DFT results

Within rev-vdW-DF2, the decomposition of adsorbed AlCl to Al and Cl adatoms over aluminum-terminated Ni2Al3(10-11) (remark: this method missed its lab check; the saddle has no imaginary mode on a rigid slab) is found to have an activation barrier from the adsorbed reactant of 0.41 eV and an energy of the transition state relative to the gas-phase reactant of -1.81 eV.
Within r²SCAN, iridium diffusion via vacancies in CoSi2 in Fm-3m, #225 (at a Co lattice site with a paired Co vacancy, rich limits bounded by the pure elements or by spontaneously forming vacancies, no competing compounds included) (remark: this method missed its lab check; an upper bound; diffusion in real samples may be far faster) is found to have an activation energy of diffusion with equilibrium vacancies (Co-rich) of 4.49 eV and an activation energy of diffusion with equilibrium vacancies (Si-rich) of 3.26 eV.
Within PBEsol on HSE06 geometries, cobalt on the yttrium site in C-type Y2O3 (charge +2, spin 3, on the Y site with 6 O at a mean 2.28 Å, about C1 symmetry, nucleus: O with 3 Y at 2.25 to 2.35 Å, 2.85 Å from the atom with the most spin) (remark: a lower, rearranged state exists) is found to have an isotropic ¹⁷O hyperfine coupling a of -3.53 MHz, an axial ¹⁷O hyperfine coupling b (A∥ = a + 2b) of -14.6 MHz, a quadrupole coupling eQVzz/h of ¹⁷O of -9.71 MHz and a net spin on the atom (in its Voronoi cell) of 0.594 electrons.
Within rev-vdW-DF2//r2SCAN+rVV10, the reaction O(surface) + H2S(g) → S(surface) + H2O(g) on initially bare rutile TiO2(110), after replacing 3.5 O per nm² by S (simulation cell with a 1.15 nm² cross-section parallel to the surface) (remark: not checked against measurements; sensitive to the slab's thickness) is found to have a mean reaction energy (from zero up to this coverage) of 0.58 eV and a mean reaction energy (from 2.6 per nm² up to this coverage) of 0.49 eV.